DFT results

| formula | space group | system | method | remark | result |
|---|---|---|---|---|---|
| In6S7 | P21/m | +1.6% uniaxial strain along [010], other dimensions held | PET-MAD-S 1.6 (machine-learned potential) | - | energy difference ΔE with respect to the unstrained lattice 1.721 meV/atom; tension-positive uniaxial stress 1.440 GPa |
| TiCl3 (titanium trichloride) | - | 2D slab, +2% uniaxial strain along a shortest lattice vector | DFT (PBEsol) | - | net magnetization 0.00 μ_B/atom |
| Mn5NiCo6 | Cmmm | - | MEAM (force field) | without LO-TO splitting | highest optical phonon frequency at Γ 276 1/cm |
| LuOBiS2 | P4/nmm | - | HSE06+D3(BJ) | - | theoretical smallest valence-to-conduction band gap at the same k-point 1.164 eV |
| CrMnAs2 | Pmn2_1 | - | DFT (PBEsol) | without LO-TO splitting | highest optical phonon frequency at Γ 324 1/cm |
| BaIrGeO6 | P312 | +1% biaxial strain in the (0001) plane | DFT (r2SCAN) | - | lattice parameter along the a axis 5.179 Å; c lattice constant 5.740 Å; density 6.204 g/cm^3; avg. NN distance r_NN 2.005 Å; minimum first-shell distance around Ba 2.685 Å; largest Ba–ligand distance in the first coordination shell 2.685 Å |
| La2Cu2O5 | Pbam | +1.6% biaxial strain in the (100) plane | r2SCAN+SOC | - | DOS within ~0.4 eV of E_F 0.237 states/eV per atom |
| MoCo | R-3m | - | rSCAN | not the ground state | formation energy 0.33 eV atom⁻¹ |